First-principles data

Q: What does r2SCAN+rVV10 give for Pb2SCl2 in P-3m1?
A: The EFG V_zz (Pb) is 4.88 ×10²¹ V/m², the η_Q(Pb) is 0.00, the EFG V_zz (S) is -1.06 ×10²¹ V/m², the η_Q(S) is 0.00, the magnitude of e²qQ/h at the S site is 1.77 MHz and the frequency of the uppermost S NQR line is 0.887 MHz.

Q: What does r2SCAN give for orthorhombic Ca2AgAu2Zn in Ibam, No. 72?
A: The CIE 1976 lightness is 85, the redness (a*) is -1, the colour coordinate b* is 2 and the C*_ab is 2.